Relaxed structures from a DFT study of these cases:
- Cu on In's site with added H near the interface of amorphous HfO2 on amorphous In2O3
- Cu on In's site near the interface of amorphous HfO2 on amorphous In2O3

They can include metastable forms and reference structures, such as a clean host or a free molecule. Learned potentials proposed many of the starting structures, and made any amorphous part.

A periodic cell (CuHf40In51O158, charge -2), relaxed in r2SCAN:
250
Lattice="11 0 0 0 11 0 0 0 26.2338" pbc="T T T"
O 10.9 9.507 0.032
O 9.531 7.13 0.197
Hf 7.721 8.207 0.2
O 5.916 9.513 0.172
Hf 5.541 5.558 0.336
O 0.067 4.626 0.413
In 9.888 0.288 0.594
O 1.106 0.836 0.581
O 3.906 6.577 0.615
O 7.774 0.881 0.719
In 1.835 5.798 0.654
O 2.76 3.74 1.003
O 2.878 9.681 1.135
In 5.769 0.372 1.363
In 0.811 2.977 1.477
O 3.812 1.309 1.589
In 4.46 8.383 1.631
O 6.521 7.275 1.689
O 8.704 9.304 1.676
O 9.939 2.027 1.86
In 10.731 8.366 1.978
In 7.966 2.938 2.06
O 5.616 4.639 2.086
O 1.526 7.309 2.169
In 2.17 0.165 2.471
O 6.136 2.034 2.609
In 4.201 3.117 2.708
O 1.068 4.794 2.935
O 8.32 4.84 2.918
O 5.587 9.992 3.015
O 0.244 10.197 3.111
O 1.423 1.975 3.304
In 7.484 9.099 3.33
In 6.536 5.934 3.473
O 4.338 7.449 3.551
In 10.191 5.302 3.703
O 10.002 7.407 3.759
In 10.299 1.4 3.874
In 2.397 6.448 3.874
O 8.272 2.075 4.072
O 3.535 4.533 4.21
In 6.385 0.999 4.53
O 2.746 10.541 4.467
O 4.375 2.051 4.606
O 7.189 7.549 4.603
O 10.459 3.382 4.684
In 1.591 3.636 4.739
O 7.952 10.492 4.771
In 4.319 9.027 5.014
In 0.902 9.641 5.135
O 6.525 4.92 5.374
O 2.33 8.058 5.361
O 10.712 0.454 5.656
In 8.408 3.509 5.651
O 1.322 5.577 5.684
In 9.026 7.421 5.694
In 4.879 3.667 5.854
O 9.387 5.407 5.884
O 5.141 10.801 5.969
In 3.235 0.895 6.075
O 6.741 2.316 6.259
O 10.382 8.861 6.433
O 1.873 2.555 6.484
In 8.989 10.5 6.569
O 4.771 7.937 6.818
In 2.73 6.685 7.023
In 6.146 6.252 7.075
O 4.297 5.156 7.231
O 7.722 7.65 7.325
O 9.65 2.921 7.378
In 10.811 4.878 7.435
O 1.878 10.855 7.438
In 0.344 1.491 7.511
O 4.301 2.252 7.5
In 6 1.029 7.732
O 7.375 10.415 7.886
O 1.77 5.02 8.282
O 10.092 0.001 8.352
O 10.488 6.715 8.434
In 5.834 8.985 8.421
O 7.433 4.905 8.458
O 1.95 7.849 8.544
In 3.067 3.478 8.621
In 0.195 8.977 8.57
O 4.605 10.73 8.904
In 8.524 6.874 9.113
O 1.536 2.064 9.346
In 8.556 3.21 9.296
O 5.975 7.07 9.287
In 2.563 0.129 9.477
O 7.032 1.587 9.52
O 10.355 4.259 9.602
O 9.419 8.829 9.743
In 1.312 6.23 9.897
In 8.522 10.785 9.88
In 6.041 5.063 10.078
O 4.219 4.124 10.215
O 1.206 9.882 10.429
O 6.586 9.615 10.451
In 5.544 0.435 10.768
O 9.466 1.658 10.8
In 0.271 2.952 10.963
O 8.156 6.818 11.142
O 2.983 7.031 11.115
O 3.582 0.893 11.222
O 7.603 4.041 11.158
Cu 6.012 7.893 11.334
O 1.612 4.603 11.479
O 0.285 7.105 11.477
In 9.54 8.223 11.816
In 1.849 8.562 11.921
In 3.668 5.298 12
O 5.71 5.979 11.957
O 8.828 10.215 12.084
In 8.082 2.42 12.324
O 6.571 0.959 12.457
O 0.962 1.709 12.675
In 3.102 2.058 12.844
O 10.088 3.758 12.781
In 7.722 5.596 12.802
In 0.18 5.515 12.931
In 10.465 0.137 13.022
O 4.317 3.647 13.195
O 5.765 8.719 13.186
O 0.097 9.156 13.257
In 7.17 10.192 13.439
O 9.443 6.839 13.517
O 3.03 9.081 13.527
O 9.187 1.599 13.943
O 7.127 3.537 14.024
O 3.984 6.091 14.208
O 1.417 4.106 14.27
Hf 0.057 2.707 14.543
O 3.6 1.013 14.558
O 0.823 6.607 14.624
O 6.81 5.998 14.652
Hf 4.47 8.124 14.669
Hf 5.323 4.397 14.811
In 2.133 10.465 14.788
O 8.634 9.261 14.863
O 0.412 0.607 15.009
Hf 10.386 8.048 15.055
O 6.867 0.456 15.194
Hf 2.354 5.582 15.517
Hf 7.894 2.336 15.551
O 9.619 3.732 15.594
O 1.087 8.911 15.75
O 3.519 3.932 15.937
O 6.024 8.419 15.897
O 3.782 9.827 16.05
Hf 4.858 0.667 16.166
O 5.855 2.724 16.191
O 9.292 6.639 16.331
O 3.252 7.264 16.31
Hf 7.136 6.929 16.439
O 9.095 1.029 16.574
O 0.853 2.484 16.552
Hf 8.094 10.252 16.582
O 5.63 5.47 16.718
O 10.093 9.745 17.068
Hf 9.378 4.814 17.27
Hf 0.037 0.792 17.378
O 7.979 3.342 17.424
O 1.642 5.134 17.358
Hf 2.243 8.622 17.367
O 6.17 10.759 17.47
O 3.65 1.264 17.609
Hf 2.51 3.192 17.622
O 7.88 8.483 17.748
O 1.57 10.527 17.845
Hf 6.187 4.092 17.98
O 7.625 5.705 18.228
O 0.63 7.593 18.159
O 4.351 3.529 18.539
O 10.558 4.513 18.801
Hf 9.914 8.698 18.815
O 8.372 10.529 18.837
O 1.477 1.749 18.944
O 10.072 1.602 19.039
Hf 6.516 9.747 19.133
O 3.163 9.106 19.196
Hf 2.904 0.23 19.363
Hf 1.168 5.902 19.372
O 5.827 7.89 19.352
O 2.091 3.973 19.623
O 3.115 6.328 19.573
O 9.052 7.243 19.899
O 4.936 10.8 19.916
Hf 0.223 2.991 20.125
O 6.105 4.537 20.067
Hf 7.138 6.463 20.206
O 10.463 9.959 20.253
Hf 8.91 0.678 20.434
Hf 4.061 3.733 20.513
Hf 4.013 7.724 20.503
O 7.178 1.861 20.594
O 0.505 7.483 20.676
O 3.643 1.775 20.78
O 7.145 10.289 21.074
O 0.27 4.983 21.191
O 1.915 10.811 21.197
O 9.563 2.56 21.327
O 8.409 5.191 21.285
O 5.479 6.724 21.514
Hf 5.607 0.835 21.553
Hf 0.846 9.162 21.746
Hf 7.429 3.545 21.829
Hf 9.88 6.593 21.843
O 1.08 2.546 21.99
O 3.181 4.777 21.983
O 7.804 7.653 21.98
O 2.783 8.111 22.043
O 5.353 2.912 22.145
O 9.307 0.187 22.37
O 10.015 8.588 22.643
O 4.244 10.978 22.73
Hf 2.457 1.114 22.831
Hf 8.041 9.616 22.881
Hf 1.299 4.508 23.035
O 6.455 4.827 23.196
O 0.625 6.512 23.247
Hf 10.222 1.862 23.273
Hf 6.521 6.84 23.387
O 6.777 0.358 23.513
O 8.182 2.786 23.483
Hf 4.432 4.446 23.62
O 6.173 8.868 23.623
O 0.789 0.658 23.779
O 2.993 2.862 23.829
O 1.173 9.089 23.826
O 9.166 6.34 23.868
O 10.722 3.735 24.007
O 4.588 6.48 23.994
Hf 2.646 7.357 24.011
O 2.512 5.282 24.499
Hf 5.051 10.34 24.539
Hf 10.49 7.926 24.685
O 8.607 9.073 24.798
O 3.131 0.454 24.878
O 3.558 8.952 24.877
O 9.382 1.175 25.003
Hf 7.457 1.828 25.119
In 9.431 4.892 25.412
O 6.892 6.6 25.442
O 4.982 3.949 25.512
O 5.499 1.188 25.575
O 1.329 7.449 25.627
Hf 1.844 10.063 25.626
In 3.551 2.272 25.89
O 7.894 3.628 26.177

A periodic cell (CuHf40In51O158, charge -2), relaxed in r2SCAN:
250
Lattice="11 0 0 0 11 0 0 0 26.2338" pbc="T T T"
O 10.905 9.516 0.036
O 9.53 7.153 0.221
Hf 7.71 8.223 0.199
O 5.919 9.527 0.174
Hf 5.491 5.6 0.289
O 0.026 4.617 0.41
In 9.863 0.275 0.609
O 1.096 0.851 0.569
O 3.855 6.607 0.62
O 7.766 0.892 0.721
In 1.796 5.78 0.707
O 2.742 3.737 0.997
O 2.862 9.694 1.15
In 5.763 0.388 1.352
In 0.79 2.947 1.418
O 3.804 1.316 1.582
In 4.444 8.402 1.63
O 6.482 7.318 1.693
O 8.694 9.33 1.667
O 9.924 2.022 1.871
In 7.955 2.937 2.024
O 5.589 4.672 2.044
In 10.712 8.369 1.958
O 1.505 7.322 2.196
In 2.164 0.173 2.476
O 6.13 2.05 2.612
In 4.213 3.131 2.678
O 1.044 4.789 2.894
O 8.299 4.847 2.859
O 5.571 10.032 3.018
O 0.228 10.206 3.085
O 1.387 1.971 3.275
In 7.459 9.118 3.31
In 6.528 5.941 3.441
In 10.161 5.315 3.635
O 4.298 7.477 3.554
O 10.004 7.436 3.758
In 10.284 1.439 3.892
In 2.386 6.467 3.884
O 8.264 2.111 4.075
O 3.527 4.54 4.18
In 6.358 0.983 4.52
O 2.71 10.52 4.476
O 4.33 2.034 4.586
O 7.161 7.564 4.575
In 1.62 3.606 4.661
O 7.965 10.514 4.737
O 10.479 3.422 4.756
In 4.281 9.018 5.023
In 0.852 9.604 5.074
O 6.452 4.928 5.349
O 2.293 8.046 5.427
In 8.328 3.53 5.638
O 1.313 5.568 5.615
O 10.739 0.472 5.655
O 9.258 5.439 5.713
In 8.992 7.47 5.679
In 4.822 3.654 5.833
O 5.123 10.773 5.977
In 3.22 0.862 6.083
O 6.684 2.335 6.228
O 1.862 2.525 6.432
O 10.378 8.874 6.446
In 9.019 10.544 6.54
O 4.719 7.912 6.822
In 10.821 4.83 7.053
In 6.088 6.228 7.06
In 2.667 6.677 7.097
O 4.235 5.141 7.23
O 7.621 7.701 7.283
O 9.654 3.001 7.407
In 0.355 1.526 7.531
O 4.261 2.241 7.5
O 1.859 10.814 7.507
In 6.008 1.091 7.76
O 7.413 10.505 7.814
O 1.649 4.939 8.181
O 10.316 6.519 8.193
In 5.902 9.026 8.265
O 10.115 0.047 8.355
O 7.402 4.909 8.446
In 3.041 3.512 8.601
In 0.331 9.121 8.569
O 1.818 7.651 8.727
O 4.646 10.723 8.88
In 8.483 6.931 9.038
In 8.594 3.257 9.348
O 5.934 7.091 9.269
O 1.542 2.087 9.366
In 2.636 0.2 9.493
O 7.034 1.638 9.524
O 9.548 8.789 9.682
O 10.355 4.293 9.836
In 0.748 5.961 9.766
In 8.6 10.786 9.887
In 6.056 5.044 10.079
O 4.197 4.195 10.161
O 6.722 9.594 10.254
O 1.288 9.927 10.423
In 5.624 0.353 10.749
O 9.456 1.697 10.778
In 0.298 2.892 11.071
O 8.202 6.837 11.064
Cu 6.039 7.896 11.086
O 3.673 0.87 11.205
O 7.597 4.029 11.221
O 1.612 4.657 11.444
O 0.384 7.103 11.457
In 9.598 8.213 11.801
O 5.712 6.016 11.912
In 1.836 8.63 11.941
In 3.642 5.167 11.997
O 8.885 10.199 12.065
O 3.272 7.201 12.18
O 6.627 0.864 12.438
In 8.098 2.367 12.374
O 1.006 1.631 12.743
In 7.749 5.63 12.726
O 5.771 8.773 12.742
O 10.146 3.737 12.85
In 3.168 1.896 12.891
In 0.216 5.543 12.99
O 4.397 3.488 13.094
In 10.464 0.034 13.225
O 0.117 9.078 13.29
O 9.449 6.819 13.468
O 3.08 9.366 13.517
In 7.165 10.115 13.457
O 9.251 1.559 13.998
Hf 4.371 7.845 13.96
O 7.093 3.22 14.096
O 1.462 4.11 14.246
O 4.044 5.776 14.21
Hf 0.087 2.727 14.566
O 6.835 5.698 14.569
O 3.735 1.02 14.664
Hf 5.332 4.179 14.802
O 0.748 6.522 14.809
O 8.661 9.284 14.785
In 2.241 10.526 14.951
O 0.485 0.637 15.138
O 6.9 0.351 15.237
Hf 10.374 8.028 15.182
O 5.861 8.197 15.259
Hf 2.419 5.533 15.526
Hf 7.938 2.232 15.648
O 9.62 3.677 15.644
O 1.094 8.982 15.778
O 3.522 3.795 15.939
O 3.231 7.359 15.983
O 9.1 6.587 16.242
Hf 6.945 6.9 16.248
Hf 4.914 0.675 16.321
O 5.892 2.657 16.318
O 3.702 10.01 16.483
O 9.2 0.883 16.644
O 0.888 2.577 16.6
Hf 8.133 10.139 16.601
O 5.589 5.407 16.68
O 9.901 9.127 17.01
Hf 9.323 4.851 17.267
Hf 2.37 8.61 17.287
Hf 0.117 0.913 17.427
O 1.86 5.169 17.429
O 8.012 3.313 17.487
O 7.245 8.521 17.49
O 6.338 10.992 17.608
O 3.63 1.308 17.732
Hf 2.575 3.182 17.671
Hf 6.219 4.096 18.003
O 0.782 7.503 18.134
O 1.312 10.392 18.054
O 7.579 5.717 18.233
O 4.383 3.588 18.577
O 10.61 4.562 18.742
O 8.545 10.256 18.862
O 10.037 1.64 19.041
O 1.454 1.736 18.973
Hf 10.245 8.701 18.98
Hf 6.549 9.722 19.118
O 3.142 9.038 19.229
Hf 2.886 0.174 19.381
Hf 1.257 5.891 19.353
O 5.811 7.911 19.498
O 2.107 3.942 19.669
O 3.206 6.26 19.681
O 9.049 7.354 19.814
O 4.922 10.745 19.925
Hf 0.205 3.028 20.122
O 6.148 4.536 20.105
Hf 7.15 6.476 20.197
Hf 8.937 0.624 20.427
O 10.557 10.073 20.414
Hf 4.081 3.755 20.537
O 7.202 1.849 20.584
O 0.484 7.591 20.621
Hf 4.028 7.722 20.578
O 3.666 1.77 20.776
O 7.177 10.302 21.052
O 0.282 5.033 21.174
O 1.998 10.794 21.243
O 9.57 2.568 21.329
O 8.447 5.221 21.27
Hf 5.607 0.838 21.508
O 5.496 6.673 21.585
Hf 7.46 3.549 21.802
Hf 9.89 6.637 21.838
Hf 0.896 9.196 21.84
O 1.085 2.567 21.988
O 3.193 4.78 22.016
O 7.835 7.664 21.967
O 5.375 2.916 22.14
O 2.785 8.091 22.123
O 9.268 0.223 22.389
O 4.276 0.001 22.741
O 10.029 8.614 22.679
Hf 2.487 1.141 22.825
Hf 8.04 9.629 22.888
Hf 1.303 4.533 23.024
O 6.5 4.806 23.223
O 0.612 6.535 23.233
Hf 10.234 1.869 23.264
Hf 6.579 6.817 23.394
O 6.798 0.337 23.533
O 8.196 2.78 23.471
Hf 4.462 4.446 23.621
O 6.18 8.849 23.623
O 0.8 0.629 23.724
O 3.019 2.868 23.836
O 9.145 6.355 23.861
O 1.188 9.074 23.897
O 10.728 3.746 23.998
O 4.643 6.453 24.104
Hf 2.669 7.344 24.088
O 2.512 5.28 24.497
Hf 5.064 10.341 24.534
Hf 10.488 7.929 24.71
O 8.605 9.084 24.81
O 3.132 0.464 24.872
O 3.569 8.958 24.921
O 9.408 1.183 25.012
Hf 7.471 1.813 25.094
In 9.409 4.877 25.382
O 4.978 3.946 25.522
O 6.927 6.59 25.467
O 5.503 1.192 25.567
Hf 1.849 10.097 25.638
O 1.3 7.396 25.653
In 3.563 2.283 25.881
O 7.899 3.608 26.153

A periodic cell (CuHf40In51O158, charge -2), relaxed in r2SCAN:
250
Lattice="11 0 0 0 11 0 0 0 26.2338" pbc="T T T"
O 10.916 9.523 0.028
O 9.533 7.184 0.247
Hf 7.726 8.214 0.214
O 5.91 9.539 0.168
Hf 5.45 5.63 0.292
O 0.018 4.628 0.386
In 9.867 0.281 0.611
O 1.098 0.874 0.557
O 3.823 6.644 0.638
O 7.765 0.899 0.713
In 1.763 5.817 0.776
O 2.734 3.763 0.99
O 2.857 9.729 1.121
In 5.761 0.422 1.337
In 0.783 2.964 1.4
O 3.803 1.346 1.568
In 4.441 8.449 1.635
O 6.471 7.353 1.693
O 8.695 9.391 1.656
O 9.921 2.041 1.85
In 7.958 2.973 2.021
In 10.706 8.438 1.98
O 5.564 4.738 2.06
O 1.495 7.4 2.228
In 2.16 0.204 2.458
O 6.119 2.109 2.572
In 4.193 3.184 2.656
O 1.022 4.861 2.851
O 8.253 4.862 2.94
O 5.608 10.11 3.021
O 0.22 10.272 3.116
O 1.391 2.021 3.268
In 7.494 9.194 3.324
In 6.486 6.023 3.471
In 10.147 5.405 3.618
O 4.303 7.565 3.577
O 9.911 7.509 3.735
In 10.285 1.47 3.881
In 2.391 6.56 3.911
O 8.26 2.119 4.042
O 3.495 4.633 4.164
In 6.347 1.053 4.491
O 2.726 10.582 4.462
O 4.325 2.147 4.553
In 1.583 3.69 4.639
O 7.116 7.662 4.587
O 10.443 3.482 4.68
O 7.942 10.556 4.805
In 4.316 9.094 5.08
In 0.872 9.705 5.138
O 6.439 5.087 5.412
O 2.302 8.125 5.444
In 8.327 3.622 5.551
O 1.268 5.649 5.588
O 10.691 0.527 5.672
O 9.268 5.518 5.703
In 8.928 7.537 5.707
In 4.819 3.797 5.796
In 3.215 0.968 6.036
O 5.138 10.902 5.957
O 6.684 2.456 6.159
O 1.813 2.606 6.407
O 10.369 8.913 6.453
In 8.981 10.57 6.598
O 4.697 8.075 6.921
In 10.797 4.95 7.069
In 2.68 6.775 7.11
O 4.213 5.248 7.239
In 6.039 6.385 7.208
O 7.628 7.862 7.335
O 4.229 2.374 7.393
O 9.656 3.085 7.363
O 1.885 10.887 7.449
In 0.342 1.573 7.511
In 5.986 1.269 7.71
O 7.423 10.744 7.962
O 1.638 5.023 8.153
O 10.184 6.5 8.342
O 10.148 0.063 8.365
In 2.983 3.555 8.546
O 7.372 5.039 8.524
In 5.908 9.205 8.498
In 0.298 9.16 8.571
O 1.729 7.688 8.685
O 4.664 10.93 8.871
In 8.328 7.019 9.175
O 1.531 2.091 9.337
In 8.682 3.387 9.296
O 5.989 7.288 9.328
In 2.644 0.236 9.488
O 6.632 2.334 9.462
O 9.562 8.826 9.736
O 10.492 4.245 9.847
In 0.761 5.984 9.785
In 8.682 10.781 9.966
In 6.065 4.552 10.121
O 4.094 4.04 10.193
O 1.341 9.924 10.394
O 6.729 10.036 10.464
O 9.345 1.745 10.633
In 5.622 0.825 10.692
In 0.346 2.821 11.086
O 3.641 0.937 11.245
O 7.861 4.179 11.238
O 8.096 7.115 11.221
O 3.5 7.229 11.242
Cu 5.477 7.74 11.232
O 1.633 4.655 11.522
O 0.456 7.094 11.503
In 2.03 8.536 11.783
O 5.732 5.665 11.868
In 9.706 8.234 11.851
In 3.649 5.274 11.955
O 8.925 10.219 12.094
O 6.669 1.109 12.43
In 8.242 2.52 12.392
In 7.67 5.792 12.744
O 1.031 1.646 12.783
In 3.109 2.031 12.902
O 10.2 3.655 12.852
In 0.228 5.478 13.002
O 5.766 8.572 13.068
In 7.044 10.169 13.133
O 4.344 3.596 13.187
O 0.205 9.029 13.332
O 9.518 6.765 13.513
O 3.096 9.002 13.525
In 10.175 10.79 13.652
O 9.231 1.582 14.015
O 7.159 3.426 14.133
O 4.022 6.034 14.21
O 1.478 4.063 14.311
O 3.641 0.929 14.573
Hf 0.136 2.642 14.552
O 6.773 5.958 14.621
Hf 4.534 8.054 14.645
O 8.769 9.333 14.674
In 2.194 10.378 14.746
Hf 5.372 4.299 14.783
O 0.826 6.493 14.781
O 6.864 0.328 15.123
O 0.481 0.531 15.16
Hf 10.454 7.96 15.159
Hf 7.912 2.201 15.607
Hf 2.441 5.511 15.553
O 9.662 3.611 15.651
O 6.203 8.416 15.772
O 1.185 8.853 15.762
O 3.572 3.833 15.949
O 3.837 9.738 16.066
Hf 4.897 0.59 16.172
O 5.881 2.593 16.255
O 9.228 6.521 16.316
O 3.358 7.194 16.343
Hf 7.131 6.813 16.45
Hf 8.044 10.054 16.483
O 9.119 0.804 16.569
O 0.898 2.443 16.597
O 5.67 5.347 16.717
O 10.018 9.35 16.908
Hf 9.388 4.711 17.287
Hf 0.09 0.765 17.386
O 1.754 5.068 17.403
Hf 2.312 8.552 17.375
O 8.019 3.214 17.479
O 6.222 10.694 17.471
O 3.649 1.154 17.619
Hf 2.567 3.121 17.644
O 7.795 8.363 17.767
O 1.503 10.418 17.919
Hf 6.224 3.978 18
O 0.687 7.504 18.151
O 7.636 5.6 18.255
O 4.398 3.414 18.571
O 10.612 4.458 18.791
Hf 9.937 8.619 18.81
O 8.473 10.38 18.809
O 10.081 1.568 19.018
O 1.5 1.68 18.965
Hf 6.567 9.672 19.125
O 3.187 9.042 19.228
Hf 2.925 0.158 19.38
Hf 1.219 5.84 19.375
O 5.831 7.837 19.408
O 2.133 3.9 19.649
O 3.163 6.265 19.608
O 9.079 7.173 19.887
O 4.973 10.742 19.906
Hf 0.249 2.937 20.126
O 6.124 4.476 20.089
Hf 7.15 6.401 20.214
O 10.502 9.896 20.251
Hf 8.951 0.599 20.408
Hf 4.091 3.668 20.534
O 7.215 1.8 20.576
Hf 4.035 7.664 20.555
O 0.529 7.427 20.68
O 3.661 1.705 20.802
O 7.196 10.242 21.049
O 0.298 4.928 21.191
O 1.938 10.746 21.221
O 9.596 2.491 21.32
O 8.432 5.138 21.297
Hf 5.639 0.775 21.538
O 5.501 6.653 21.564
Hf 7.454 3.485 21.819
Hf 9.904 6.544 21.844
Hf 0.862 9.102 21.756
O 1.103 2.482 21.996
O 3.216 4.736 21.984
O 7.828 7.608 21.968
O 5.388 2.848 22.148
O 2.794 8.037 22.094
O 9.344 0.13 22.354
O 10.03 8.537 22.65
O 4.271 10.92 22.717
Hf 2.498 1.072 22.822
Hf 8.063 9.569 22.872
Hf 1.327 4.465 23.03
O 6.487 4.772 23.213
Hf 10.257 1.794 23.263
O 0.595 6.448 23.271
Hf 6.59 6.785 23.414
O 6.804 0.312 23.489
O 8.231 2.751 23.473
Hf 4.457 4.425 23.625
O 6.193 8.818 23.621
O 0.834 0.595 23.8
O 3.011 2.838 23.819
O 9.119 6.312 23.878
O 1.174 9.028 23.851
O 10.754 3.668 23.998
O 4.651 6.436 24.105
Hf 2.659 7.318 24.074
O 2.544 5.252 24.466
Hf 5.07 10.306 24.534
Hf 10.49 7.892 24.711
O 8.612 9.05 24.795
O 3.167 0.45 24.861
O 3.555 8.944 24.897
O 9.396 1.113 24.988
Hf 7.474 1.788 25.092
In 9.424 4.806 25.331
O 5.511 1.187 25.533
O 4.969 3.95 25.535
O 6.917 6.587 25.482
Hf 1.835 10.102 25.586
O 1.3 7.377 25.651
In 3.552 2.282 25.873
O 7.915 3.579 26.14

A periodic cell (CuHf40In51O158, charge -1, net moment 1 μB), relaxed in r2SCAN:
250
Lattice="11 0 0 0 11 0 0 0 26.2338" pbc="T T T"
O 10.906 9.509 0.042
O 9.537 7.141 0.209
Hf 7.733 8.214 0.205
O 5.909 9.515 0.194
Hf 5.527 5.552 0.321
O 0.067 4.625 0.42
In 9.894 0.29 0.586
O 1.117 0.84 0.585
O 3.902 6.578 0.627
O 7.779 0.894 0.728
In 1.831 5.8 0.652
O 2.767 3.742 1.008
O 2.879 9.681 1.143
In 5.774 0.379 1.367
In 0.821 2.975 1.474
O 3.817 1.311 1.594
In 4.463 8.387 1.62
O 6.537 7.306 1.727
O 8.703 9.312 1.693
O 9.956 2.021 1.86
In 10.721 8.37 1.981
In 7.979 2.907 2.051
O 5.615 4.649 2.079
O 1.506 7.304 2.177
In 2.175 0.165 2.472
O 6.136 2.045 2.62
In 4.205 3.12 2.71
O 1.075 4.791 2.943
O 8.339 4.8 2.931
O 5.612 10.039 3.059
O 0.246 10.199 3.128
O 1.431 1.975 3.311
In 7.473 9.062 3.337
In 6.578 5.909 3.453
O 4.316 7.488 3.549
In 10.202 5.302 3.708
O 9.974 7.404 3.761
In 10.319 1.385 3.868
In 2.399 6.455 3.872
O 8.284 2.022 4.067
O 3.54 4.537 4.217
In 6.379 0.964 4.52
O 2.74 10.546 4.48
O 4.368 2.046 4.61
O 7.175 7.514 4.63
O 10.459 3.374 4.687
In 1.594 3.637 4.741
O 7.931 10.438 4.808
In 4.309 9.038 5.021
In 0.901 9.645 5.147
O 6.534 4.889 5.353
O 2.329 8.06 5.376
In 8.416 3.484 5.625
O 10.709 0.455 5.667
O 1.315 5.58 5.681
In 9.028 7.42 5.707
In 4.88 3.66 5.852
O 9.376 5.401 5.888
O 5.129 10.797 5.993
In 3.228 0.904 6.081
O 6.744 2.297 6.246
O 10.379 8.862 6.44
O 1.866 2.565 6.496
In 8.986 10.502 6.578
O 4.782 7.937 6.828
In 6.164 6.258 7.001
In 2.725 6.68 7.025
O 4.32 5.179 7.219
O 7.703 7.652 7.339
O 9.632 2.925 7.384
In 10.797 4.886 7.439
O 1.877 10.867 7.443
In 0.333 1.497 7.515
O 4.3 2.268 7.503
In 5.994 1.034 7.729
O 7.377 10.423 7.91
O 1.765 5.025 8.277
O 10.088 0.004 8.357
O 10.468 6.727 8.428
In 5.832 9 8.41
O 7.402 4.941 8.453
O 1.941 7.844 8.542
In 3.046 3.472 8.626
In 0.185 8.973 8.58
O 4.6 10.742 8.909
In 8.513 6.891 9.133
O 1.515 2.072 9.349
In 8.538 3.23 9.298
O 5.994 7.15 9.4
In 2.552 0.138 9.482
O 7.008 1.598 9.518
O 10.342 4.28 9.596
O 9.407 8.839 9.751
In 1.307 6.23 9.901
In 8.522 10.801 9.889
In 6.016 5.078 10.061
O 4.198 4.15 10.206
O 1.206 9.878 10.42
O 6.553 9.621 10.476
In 5.525 0.458 10.768
O 9.434 1.699 10.766
In 0.25 2.97 10.969
O 2.982 7.041 11.108
O 3.566 0.926 11.214
O 7.57 4.057 11.153
O 8.163 6.837 11.163
Cu 6 7.891 11.3
O 1.599 4.614 11.48
O 0.285 7.113 11.478
In 9.55 8.238 11.837
O 5.699 6.037 11.926
In 1.849 8.568 11.922
In 3.656 5.313 12.007
O 8.838 10.238 12.067
In 8.075 2.435 12.326
O 6.575 0.958 12.444
O 0.941 1.716 12.674
In 3.079 2.082 12.85
O 10.07 3.778 12.776
In 7.726 5.605 12.806
In 0.168 5.534 12.949
In 10.457 0.127 13.072
O 5.795 8.659 13.116
O 4.328 3.655 13.172
O 0.113 9.157 13.264
In 7.159 10.182 13.413
O 9.443 6.854 13.532
O 3.061 9.094 13.507
O 9.19 1.61 13.94
O 7.125 3.523 14.024
O 3.978 6.09 14.193
O 1.418 4.109 14.261
O 3.604 1.023 14.548
Hf 0.055 2.716 14.545
O 6.792 5.982 14.64
O 0.809 6.606 14.656
Hf 4.475 8.116 14.657
Hf 5.321 4.38 14.815
O 8.647 9.288 14.81
In 2.155 10.469 14.783
O 0.424 0.61 15.017
Hf 10.389 8.075 15.096
O 6.862 0.446 15.175
Hf 2.356 5.584 15.52
Hf 7.896 2.324 15.556
O 9.614 3.728 15.595
O 1.124 8.916 15.737
O 6.066 8.437 15.828
O 3.517 3.924 15.925
O 3.805 9.824 16.036
Hf 4.863 0.665 16.164
O 5.857 2.718 16.191
O 9.271 6.635 16.329
O 3.276 7.268 16.295
Hf 7.13 6.918 16.433
O 9.096 0.998 16.566
O 0.846 2.488 16.553
Hf 8.08 10.226 16.554
O 5.629 5.463 16.716
O 10.077 9.66 17.001
Hf 9.373 4.81 17.276
Hf 0.042 0.793 17.366
O 7.98 3.33 17.428
O 1.66 5.134 17.361
Hf 2.25 8.613 17.37
O 6.18 10.763 17.467
O 3.645 1.255 17.602
Hf 2.514 3.187 17.624
O 7.847 8.472 17.735
O 1.555 10.513 17.847
Hf 6.191 4.086 17.984
O 7.623 5.698 18.229
O 0.637 7.587 18.15
O 4.353 3.522 18.536
O 10.564 4.512 18.796
Hf 9.906 8.696 18.806
O 8.402 10.498 18.822
O 1.48 1.745 18.936
O 10.075 1.598 19.028
Hf 6.526 9.742 19.127
O 3.166 9.104 19.194
Hf 2.905 0.225 19.364
Hf 1.174 5.9 19.374
O 5.826 7.89 19.358
O 2.095 3.968 19.624
O 3.12 6.328 19.575
O 9.049 7.246 19.892
O 4.941 10.795 19.91
Hf 0.225 2.987 20.121
O 6.104 4.536 20.068
Hf 7.136 6.462 20.211
O 10.473 9.952 20.243
Hf 8.918 0.668 20.425
Hf 4.062 3.729 20.512
Hf 4.016 7.723 20.508
O 7.184 1.854 20.587
O 0.507 7.475 20.676
O 3.646 1.769 20.777
O 7.158 10.285 21.065
O 0.272 4.978 21.191
O 1.919 10.806 21.197
O 9.568 2.552 21.321
O 8.411 5.188 21.283
Hf 5.61 0.831 21.545
O 5.482 6.724 21.525
Hf 0.847 9.157 21.744
Hf 7.434 3.539 21.824
Hf 9.882 6.59 21.844
O 1.082 2.54 21.989
O 3.185 4.774 21.983
O 7.808 7.648 21.982
O 2.784 8.106 22.047
O 5.357 2.908 22.141
O 9.316 0.181 22.362
O 10.017 8.584 22.645
O 4.25 10.974 22.73
Hf 2.46 1.11 22.831
Hf 8.046 9.614 22.88
Hf 1.301 4.504 23.034
O 6.461 4.821 23.201
Hf 10.227 1.855 23.267
O 0.618 6.505 23.254
Hf 6.533 6.833 23.397
O 6.782 0.354 23.509
O 8.188 2.783 23.479
Hf 4.436 4.441 23.615
O 6.184 8.862 23.636
O 0.795 0.655 23.784
O 2.996 2.858 23.83
O 1.175 9.085 23.828
O 9.157 6.34 23.876
O 10.726 3.727 24.009
O 4.599 6.47 24.016
Hf 2.652 7.354 24.013
O 2.514 5.281 24.499
Hf 5.055 10.339 24.537
Hf 10.494 7.924 24.687
O 8.615 9.079 24.804
O 3.137 0.45 24.88
O 3.563 8.948 24.884
O 9.382 1.166 24.997
Hf 7.462 1.826 25.111
In 9.437 4.878 25.404
O 4.981 3.94 25.511
O 6.891 6.606 25.465
O 5.506 1.183 25.576
O 1.333 7.451 25.629
Hf 1.849 10.061 25.624
In 3.552 2.268 25.89
O 7.902 3.621 26.176
